First-principles data

When TiCl4(ads) on bare α-phase Al2O3(0001) (associative (non-dissociative) adsorption at 0.73 nm⁻²) is calculated with r2SCAN+rVV10 (remark: not checked against measurements; partly dissociated, with a bond stretched by over 18%), the adsorption energy, negative when adsorption is favourable is -3.48 eV. When gaseous NHtBu (name: tert-butylaminyl radical) is calculated with PBE0-D3(BJ)//ωB97X-D3(BJ) (remark: this method's mean absolute error is over its lab check's limit), the adiabatic electron affinity is 0.61 eV. When the reaction Ru(tmm)(CO)3 → Ru(tmm)(CO)2* + CO (Ru(tmm)(CO)3 = tricarbonyl(trimethylenemethane)ruthenium) at a full inhibitor layer of butanethiol (bound by BuSH + OH* → C4H9S* + H2O; 5.6 per nm²), less one molecule per cell, on Cu2O(100) with 5.6 bridging OH per nm² (a model of copper's native oxide) (1.43 nm² cell) is calculated with rev-vdW-DF2//r2SCAN+rVV10 (remark: not checked against measurements; from a constrained structure, not a true saddle), the ΔE‡ relative to the separated reactants is 3.60 eV, the activation energy from the adsorbed state is 4.08 eV and the ΔE‡ shift of the TS level by the inhibitor (inhibited − uninhibited, best site on each) is 2.68 eV. We ran DFT-PBEsol on Al5 cluster on Rh(111) (best structure from the search, no reaction with the substrate) (remark: the same calculation in r2SCAN+rVV10 missed its lab check; a larger cell may hold a lower, longer shape) and found that its binding energy per atom relative to isolated adatoms (positive = bound) is 0.18 eV, its adatom detachment energy (one atom, final state an isolated adatom) is 0.32 eV, its energy per metal atom referenced to the bulk phase of the metal is -1.13 eV, its average energy per atom needed to remove all atoms of the cluster from the surface to vacuum as free atoms is 4.94 eV and its ΔE of fission into supported clusters of size 3 and 2 is 0.37 eV. When diffusion of the Co self-interstitial along the coincidence interface of Si-terminated CoSi2(111) with two sheets of graphene (near-coincidence match of 3:7 surface cells, in-plane rotation 10.9°, misfit accommodated by straining graphene 0.1% and 0.1%) is calculated with r2SCAN+rVV10 (remark: the same calculation in r2SCAN missed its lab check; an idealized interface; not relaxed in its magnetic state; a lower path may exist), the migration energy barrier in the [-101] direction is 1.55 eV, the migration energy barrier in the [1-21] direction is 1.55 eV, the lowest-direction migration energy relative to bulk is -1.19 eV and the migration barrier in the easiest direction minus the bulk's, plus the segregation energy is -1.45 eV. When adsorbed NH3 on the (10-11) surface of ruthenium (supercell area of 0.93 nm²) is calculated with optB88-vdW//rev-vdW-DF2, the ΔE_ads per adsorbate (mean, 1.1 nm^-2, negative = exothermic) is -1.22 eV, the ΔE_ads per adsorbate (mean, 2.2 nm^-2, negative = exothermic) is -1.13 eV, the ΔE_ads per adsorbate (mean, 3.2 nm^-2, negative = exothermic) is -1.05 eV, the ΔE_ads per adsorbate (mean, 4.3 nm^-2, negative = exothermic) is -0.95 eV, the ΔE_ads per adsorbate (mean, 5.4 nm^-2, negative = exothermic) is -0.84 eV and the ΔE_ads per adsorbate (mean, 6.5 nm^-2, negative = exothermic) is -0.76 eV. We ran rev-vdW-DF2 on the elementary step SiCl4* + * → SiCl3* + Cl* on tetragonal WSi2(112) with Si termination (remark: not checked against measurements) and found that its energy of reaction with all species adsorbed separately is -1.52 eV. We ran ωB97M-V//ωB97X-D3(BJ) on gaseous WCl4(NH2) (name: amidotetrachlorotungsten) and found that its W 5d character of the excess-electron orbital in the relaxed anion is 69 %, its Cl 3p character of the excess-electron orbital in the relaxed anion is 28 % and its RMS orbital radius of the additional electron in the relaxed negative ion is 1.7 Å. When an O atom (neighbours Zn at 1.89 Å (which has 4 O), Zn at 1.94 Å (4 O), In at 2.08 Å (5 O)) in In-Ga-Zn oxide (amorphous, 2:1:2 metal atomic ratio) (melt-quench model no. 1, without defects, 1 eV smearing, energy calibration from the experimental ZnO peak position) is calculated with LAK with a full core hole on r2SCAN geometries (remark: such values missed their lab check; a learned potential made the glass), the E_onset (O K-edge, σ = 0.25 Mb) is 531.32 eV, the centre of gravity of the oxygen K-edge X-ray absorption spectrum over 528–548 eV is 538.19 eV, the energy position of peak 1 of 3 in the O K-edge X-ray absorption near-edge structure is 534.8 eV, the O K-edge photoabsorption peak location (no. 2 of 3) is 536.7 eV and the O K-edge absorption peak energy (3rd of 3 peaks) is 540.6 eV. When an F atom (bonded to C, and to Ti of the surface) of intact adsorbed hexafluoroacetylacetone (enol) on bare (001) surface of C54-TiSi2 (surface coverage 0.64 nm⁻²) is calculated with RPBE ΔSCF on r2SCAN+rVV10 geometries (remark: its lab check passed, but had no case like this; the thin slab distorts; the surface is metastable, as it has a lower form), the F 1s binding energy (referenced to the Fermi level, calibrated to one measured line) is 688.17 eV. We ran LAK ΔSCF on r2SCAN geometries on a Ti atom (bonded to 1 H at 2.03 Å, 2 C at 2.10 to 2.11 Å and 2 Al at 2.80 to 2.96 Å; bonded to the added H; 4.1 Å into the electrode from the electrode's outer plane) at interstitial H (4.1 Å into the electrode from the electrode's outer plane) in a stack of monoclinic HfO2(001) between Ti3AlC(001) electrodes (remark: atoms' shifts narrowly missed their lab check; one small model of the interface; the stack's own moments are left out) and found that its Ti 2p3/2 binding energy relative to the Fermi level, calibrated to one measured line is 454.14 eV and its Ti 2p BE shift vs. the mean BE inside the defect-free electrode is 0.03 eV. We ran DFT (r2SCAN) on the Ni adatom on Ni-terminated δ-Ni2Si(100) (ideal bulk truncation, energetically most favorable termination) (remark: this method missed its lab check on pure metals' adatoms) and found that its activation energy for migration along [010] is 1.10 eV, its E_f + Em, diffusion ∥ [010], stoichiometric, 300 °C is 1.49 eV and its ΔE_mig (∥ [010], relative to lowest metastable state on path) is 0.53 eV. When N(CH3)2/RhAl(110), Al/Rh-terminated surface (supercell area of 1.01 nm²) is calculated with RPBE//rev-vdW-DF2 (remark: not checked against measurements; at best metastable in rev-vdW-DF2; a forced packing, past saturation; may be far too high, as forms that rebuild the surface were set aside), the E_f/adsorbate (mean) at 7.9 per nm², gas references CH4, NH3 and H2 is 4.84 eV. We ran RPBE at r2SCAN's lattice on a C-on-Si antisite (CSi) in 4H-SiC (4H structure, net charge 0, C3v-symmetric geometry) and found that its average C–C bond length over 4 bonds to the defect C is 1.668 Å. We ran scalar-relativistic r2SCAN on a pair of neutral P and Pb atoms in vacuum (lowest state found, V(r)/(Z_1Z_2e²/4πε_0r)) (remark: not checked against measurements; lacks spin-orbit coupling, which matters here) and found that its interatomic screening function at 1.6 Å separation is 0.000877, its interatomic screening function at 1.8 Å separation is 0.000206, its interatomic screening function at 2 Å separation is -0.000135 and its interatomic screening function at 2.2 Å separation is -0.000279. When C15 YPt2 (geometry optimized at the r²SCAN level) is calculated with PBEsol + Boltzmann transport with a constant mean free path (remark: the same calculation in r2SCAN missed its lab check), the apparent carrier conc. n_Hall at 295 K (from magnitude of avg. RH) is 2.38 ×10²² cm⁻³ and the Hall mobility per nm of mean free path at 295 K is 1.55 cm²/(V s). We ran hybrid DFT (HSE06) on the complex formed by As incorporated on the Si sublattice and Al incorporated on the Si sublattice (AsSi–AlSi) in alpha-quartz SiO2 (charge -1, spin 1/2, about C1 symmetry, nucleus: O with 1 Si at 1.61 Å and 1 As at 1.75 Å, 1.75 Å from the atom with the most spin) (remark: this charge is never the stable one) and found that its ¹⁷O A-tensor eigenvalue of smallest magnitude is -22.2 MHz, its intermediate-magnitude principal value of the ¹⁷O hyperfine tensor is -22.4 MHz, its ¹⁷O HFC principal value Aii (greatest in magnitude) is -44.6 MHz and its A_iso^core(¹⁷O) is 5.11 MHz. When polar orthorhombic ZrO2 (space group 29) with cation-site La at 6.25% and compensating O vacancies on 1.56% of the O sublattice ((001)-oriented film, ε = +1% (biaxial), one Zr30La2O63 special quasirandom structure, monodomain, x1 along the long cell axis, x3 along P referenced to fluorite) is calculated with DFT (r2SCAN) (remark: not checked against measurements), the piezoelectric stress constant e33 is -1.80 C m⁻², the piezoelectric stress constant e31 is -2.61 C m⁻², the piezoelectric stress constant e32 is -2.06 C m⁻², the piezoelectric stress constant e15 is -0.57 C m⁻² and the piezoelectric stress constant e24 is 0.57 C m⁻². When the reaction GeH(NH2)2(g) → GeH(NH2)(g) + NH2(g) is calculated with B2GP-PLYP-D3(BJ)//ωB97X-D3(BJ) (remark: not checked against measurements), the energy required to break the bond at T = 0 K is 1.85 eV. When rutile-phase TiO2 with 2 substitutional Si on the Ti sublattice per 8-formula-unit supercell (single stress-free SQS cell, Cm, axes as in undistorted rutile, a ≤ b) is calculated with r2SCAN+rVV10 (remark: this method missed its lab check; the cell is polar, so this may be a frozen ferroelectric's response; undoped rutile TiO2 comes out much too soft), the soft-mode frequency along the a axis is 50 cm^-1, the wavenumber of the soft transverse optical phonon polarised along b is 50 cm^-1, the soft phonon frequency for polarization along c is 202 cm^-1, the fractional soft-mode contribution to ε_ion along a is 0.26, the soft-mode fraction of the ionic dielectric constant along b is 0.26 and the Δε_soft/ε_ion along c is 0.11. When S incorporated on the O sublattice (SO) in monoclinic HfO2 (charge 0, on the O site with 3 Hf at 2.04 to 2.14 Å, atom: O with 3 Hf at 2.03 to 2.25 Å, 2.8 Å from the defect) is calculated with PBEsol ΔSCF on r2SCAN geometries (remark: such values missed their lab check), the O 1s core-level shift relative to the same site in the perfect crystal is -0.27 eV and the O 1s core-level shift with respect to the site-averaged pristine bulk value is -0.51 eV. We ran PBEsol (partly with r2SCAN force constants) + T-matrix and Boltzmann transport on Sb incorporated on the Zr sublattice (SbZr) in monoclinic ZrO2 (q = +1, w/o free-carrier scattering, directional avg.) (remark: the same calculation in r2SCAN missed its lab check on dopants that give free carriers; the defect's scattering is probably a little low; the host's anharmonic force constants fit less well than usual) and found that its defect concentration for a 10% reduction in lattice thermal conductivity at room temperature is 5e+19 cm⁻³. When Sr incorporated on the Ga sublattice (SrGa) in GaN (defects of charge -1 at 1×10²⁰ cm⁻³, no scattering by free electrons or holes, mean over crystal directions) is calculated with HSE06 (partly with r2SCAN force constants) + T-matrix and Boltzmann transport (remark: the same calculation in r2SCAN missed its lab check on dopants that give free carriers; the defect's scattering is probably a little low; from a small supercell, whose images affect the defect strongly), the κL (300 K, boundary MFP 20 nm) is 16.4 W/m·K, the κL (300 K, boundary MFP 100 nm) is 35.0 W/m·K and the κL (300 K, boundary MFP 1000 nm) is 59.4 W/m·K. When one HCl molecule on free-standing monolayer h-BN with a ten-atom hole (two fused rings) whose 8 rim atoms each carry one H (the relaxed defect's two sides differ, and one is called the upper, in its physisorption well on the way out below) is calculated with HSE06-D3(BJ) on r2SCAN+rVV10 geometries, the theoretical band gap at Γ for a periodic sheet of 94 atoms is 5.46 eV.